Computed values

We ran hybrid DFT (HSE06) on W on the Hf site (WHf) in ferroelectric orthorhombic hafnium(IV) oxide (N↑ − N↓ equivalent to 3 μB at q = -1 and 2 μB at q = -2) (remark: one charge is never the lowest (negative U); from an extrapolated curve; such barriers missed their lab check, and real ones can be far lower) and found that its classical capture barrier from the configuration-coordinate curves (electron capture at charge -1) is 0.05 eV and its Marcus capture barrier (electron capture at charge -1) is 0.05 eV.

When oxygen vacancy with 2 incorporated hydrogen atoms near the interface of amorphous SiO2 on amorphous InGaZnO4 (in the amorphous InGaZnO4, 3.1 Å away from interface 2) is calculated with hybrid DFT (HSE06) (remark: one site in one model; a lower structure may be missing; the passivant doesn't stay bonded at the defect; an unsure charge correction; not checked against measurements), the binding energy (positive if bound) relative to 2 separate atoms of interstitial H 6.0 Å into the amorphous InGaZnO4 (Fermi level at the VBM of amorphous InGaZnO4) is -0.72 eV and the binding energy (positive if bound) relative to 2 separate atoms of interstitial H 6.0 Å into the amorphous InGaZnO4 (Fermi level at mid-gap of amorphous InGaZnO4) is -0.72 eV.